- dried non-crystalline SiO2 featuring exposed, strained Si sites and free OH groups at an areal density of 1.4 nm⁻², reaction MoCl5 → MoCl4* + Cl* at a full inhibitor layer of (dimethylamino)trimethylsilane (bound by SiMe3(NMe2) → SiC3H9* + C2H6N*; 0.7 per nm²), lateral cell area: 1.45 nm²: r²SCAN+rVV10 (remark: one patch of a glass that a learned potential made; the slab has a lower form) d(Mo–O) of the reacting pair at the TS 2.06 Å, d(Cl–Si) of the reacting pair at the TS 2.39 Å, d(Mo–Cl) of the reacting pair at the TS 2.49 Å, d(O–Si) of the reacting pair at the TS 2.11 Å
- monoclinic (P21/c) HfO2 with Eu on 6.25% of the cation sites and compensating vacancies on 1.56% of the O sites, stress-free, one quasi-random Hf30Eu2O63 cell: r²SCAN+rVV10 density ρ 9.914 g/cm^3, effective polar phonon frequency ω_eff 340 cm-1
- adsorbed Cl on the H-saturated Si(111) surface, one H per surface Si atom, surface coverage 0.87 /nm²: HSE06-D3//r²SCAN+rVV10 (remark: not checked against measurements; a bond of the surface opens) adsorption energy (negative if bound) -1.57 eV, adsorption energy using one-half the total energy of free Cl2 as the zero -0.25 eV
- isolated slab with 6 metal-atom layers built from bulk ferroelectric Pca21 ZrO2 in the (100) orientation, polar axis ∥ c, biaxial strain ε = -3%, uncapped: r²SCAN+rVV10 (remark: not checked against measurements) polar displacement at the film centre normalised to bulk, projected on the bulk polarisation direction 84 %, magnitude of the in-plane cation–anion polar displacement at the film center 0.295 Å, magnitude of the relative cation–anion displacement along the surface normal in the middle of the slab 0.000 Å
- third transition state in the aqueous cleavage of the Si-H bond of Si(SiH3)(PH2)(OH)-H (a cluster model of silicon with phosphorus) by OH⁻, 3 further explicit waters, etchant at 1 mol/L, associative path; at this point: H transfer: B3LYP-D4/C-PCM distance between the central Si and the leaving H 3.411 Å, magnitude of the imaginary vibrational frequency 994 cm-1
- monoclinic HfO2 (space group P21/c), Ar migration by the interstitial mechanism, path: the lowest for long-range travel within one plane, charge 0: DFT-r2SCAN (remark: a rival form or path lies close; not checked against measurements) Em(ΔV/V0 = -1.5%, hydrostatic strain) 2.702 eV, Em(ΔV/V0 = +1.5%, hydrostatic strain) 2.350 eV, migration energy at -2% biaxial strain in the (001) plane 2.911 eV, migration energy at +2% biaxial strain in the (001) plane 2.003 eV, Em under [100] uniaxial stress at -1% strain 2.614 eV, Em under [100] uniaxial stress at +1% strain 2.447 eV
- near-interface regular oxygen atom, a-HfO2 on a-In3GaZn2O8, 6.6 Å into the amorphous In3GaZn2O8 from interface 2, total charge +1, reaction: O-H → H on another O, sought towards the channel's middle: HISS (remark: one path at one site in one model; may include a change elsewhere in the stack; not checked against measurements) ETS − EIS 1.54 eV, Ea,rev 1.63 eV, reaction energy ΔEr (EFS − EIS) -0.09 eV
- SiH2CH3* → CH3* + SiH2* over Ni-terminated δ-Ni2Si (100) (b < a < c): harmonic transition-state theory on RPBE//rev-vdW-DF2 log10 of the rate constant of the forward reaction in s⁻¹ at 200 °C 0.9, log10 of the rate constant of the forward reaction in s⁻¹ at 300 °C 2.9, log10 of the rate constant of the forward reaction in s⁻¹ at 400 °C 4.3, log10 of the reverse rate constant in s⁻¹ at 300 °C, per site at unit coverages 11.1
- a free-standing (011) film of 8 cation layers cut from polar orthorhombic (Pca21) Hf0.5Zr0.5O2, polar axis c, Hf and Zr in alternate planes, at +1.5% biaxial strain, with 1 × (OH⁻ added on the positive face and H⁺ added on the negative face) per 39 Å² cell: r²SCAN+rVV10 (remark: not checked against measurements) mean cation q_Bader (cation layer 1 from the +P face) 2.62 e, mean cation q_Bader (cation layer 2 from the +P face) 2.65 e, mean cation q_Bader (cation layer 3 from the +P face) 2.67 e, mean cation q_Bader (cation layer 4 from the +P face) 2.67 e, mean cation q_Bader (cation layer 5 from the +P face) 2.67 e, mean cation q_Bader (cation layer 6 from the +P face) 2.67 e
- the reaction Rh(EtCp)* + O* → Rh* + cyclo[C(CH2CH3)(O)CHCHCHCH]* on Rh(211): RPBE//rev-vdW-DF2 (remark: the saddle is only one stage's, and another may be higher; DFT didn't follow the whole path) ETS − EIS, with the reactants adsorbed separately as the initial state 2.20 eV
- titanium disilicide (TiSi2) (space group Fddd), F bound to the Ti vacancy, F with 1 Si and 1 Ti neighbors: DFT-r2SCAN (remark: rough, from a coarse k-mesh) defect relaxation volume 4.8 Å³
- HfRh (space group Pm-3m), r2SCAN structure: r²SCAN + Boltzmann transport with a constant mean free path (remark: not checked against measurements; the lattice has imaginary phonons at 295 K in one or more functionals) transverse ordinary magnetoresistance Δρ/ρ0 (three-axis mean, B × mean free path = 100 T·nm) 0.72 %, transverse ordinary magnetoresistance Δρ/ρ0 (three-axis mean, B × mean free path = 1000 T·nm) 21 %, longitudinal orbital MR (three-axis average, field × mean free path = 100 T nm) 0.39 %, longitudinal orbital MR (three-axis average, field × mean free path = 1000 T nm) 10 %
- RuO2* → RuO* + O* on Ru(0001) already carrying 3.9 × 10¹⁴ CO/cm², simulation cell of 1.02 nm² in the surface plane: r²SCAN+rVV10//rev-vdW-DF2 (remark: the same calculation in rev-vdW-DF2 missed its lab check on clean surfaces' barriers) reaction barrier measured from the adsorbed reactant 0.50 eV, reverse reaction barrier with respect to separately adsorbed products 1.17 eV
- low-density amorphous structure of InGaZnO4 at 5.24 grams per cubic centimetre, Zn atom (bonded to 3 O; to 4 O without the defect; 3.32 Å from the defect) at interstitial H (charge -1; as a hydroxyl; nearest metals Ga at 2.5 Å, Ga at 2.7 Å, In at 2.7 Å, Ga at 3.3 Å and Zn at 3.3 Å): DFT-r2SCAN (remark: such values missed their lab check; a learned potential made the glass; metals trap two of the electrons, and in HSE06 such forms are almost never as stable as charge +1; includes a lasting rearrangement of the glass) zinc-67 quadrupolar coupling C_Q -19.1 MHz, electric-field-gradient (EFG) asymmetry η 0.86
- orthorhombic antipolar Hf0.5Zr0.5O2 (space group No. 61, Pbca) containing yttrium on 6.25% of its cation sites and charge-balancing oxygen vacancies on 1.56% of its O sites, coherent with the (111) plane of the polar phase at 0% biaxial strain, in its own most stable orientation, one SQS supercell (Hf15Zr15Y2O63): r²SCAN+rVV10 effective coordination number of Y 6.4, mean bond length around Y 2.257 Å, effective coordination number of Hf 6.8, mean bond length around Hf 2.134 Å, effective coordination number of Zr 6.7, mean bond length around Zr 2.147 Å
- InF3(01-12), reaction In* + 3 F* + 3 H2(g) → In vacancy + InH3(g) + 3 HF(g) at a top In atom (originally bonded to 6 F), 1.17 nm² cell: rev-vdW-DF2//r²SCAN+rVV10 (remark: r2SCAN+rVV10 missed its lab check on which materials etch) overall reaction energy per atom removed 5.55 eV
- H-covered Ge(111), reaction SiH3(g) + H* → SiH4(g) (abstraction by a radical) at a surface Ge atom, 1.25 nm² cell: RPBE//r²SCAN+rVV10 (remark: not checked against measurements; its electronic state is in doubt) energy of the adsorbed products relative to the separated reactants, before desorption -0.79 eV, desorption energy of the gaseous product -0.14 eV
- a-InGaO (In:Ga = 2:1), O vacancy (charge +1; the missing O was bonded to 3 In; nearest metals In at 1.9 Å, In at 2.1 Å, In at 2.3 Å, In at 3.4 Å and In at 3.4 Å): HSE06 on r²SCAN geometries (remark: not checked against measurements; a learned potential made the glass; this form is never the stable one in HSE06) standard deviation of the full EPR spectrum due to In, Ga and H hyperfine splittings 326.2 mT, residual In, Ga and H hyperfine-induced ESR width without the dominant nucleus (SD of the full spectrum about its centre) 71.6 mT, participation ratio P of the spin distribution (~180-atom cell, whole cell = 1) 0.042
- zinc-blende GaP (space group F$\bar{4}$3m), substitutional Tc impurity at the Ga site, M$_{tot}$ = 1 μ_B at q = +1, M$_{tot}$ = 0 μ_B at q = 0: HISS (remark: such values missed their lab check) luminescence band width at 0 K for capture of an electron by the defect with charge +1 0.13 eV, emission linewidth at 0 K for hole capture by the 0 charge state 0.13 eV
- a-Si4O5N2, one Kr atom, at one supercell's bottleneck, ringed by 6 Si, 1 N and 5 O atoms and centred 1.96 Å from the nearest atom of the empty host, with a closest Kr–O contact of 2.61 Å: rev-vdW-DF2 on r²SCAN+rVV10 geometries (remark: not checked against measurements; a learned potential made the glass) Ea for permeation (highest transition state on the easiest route through the glass vs. the free gas) 2.95 eV, ETS − E_min for diffusion (TS: highest point of the easiest path through the glass, min: lowest-energy site) 3.17 eV
- Ta2Se8I (space group I422), at the r2SCAN equilibrium geometry: DFT-r2SCAN (remark: without dispersion, so weakly bound layers or chains may lie too far apart) ⟨vF⟩ 5.36 ×10⁵ m/s
- the aqueous equilibrium [Cr(H2O)6]³⁺ + SO4²⁻ ⇌ [Cr(SO4)(H2O)5]⁺ + H2O, ligand, in any protonation state: sulfate: LC-ωPBE-D3(BJ)/SMD//B3LYP-D4 with no outer waters (remark: the same calculation in ωB97M-V/SMD missed its lab check; the method's mean absolute error on like measurements is 8.8 log units) decadic logarithm of the complexation constant at 25 °C 18.9
- a shorted capacitor of wurtzite GaN (0001) between Re(0001) electrodes, 8 cation planes thick, hcp Re strained to fit the film, abrupt single-domain model: r²SCAN+rVV10 (remark: not checked against measurements) out-of-plane polarization at the film center normalized to the bulk value 102 %
- gaseous CpH: PBE0-D3(BJ) permanent electric dipole moment 0.50 D, highest occupied molecular orbital (HOMO) level -6.36 eV, calculated HOMO-LUMO gap 5.82 eV, zero-point energy 243.7 kJ/mol, standard-state entropy at 298 K 273 J/(mol K)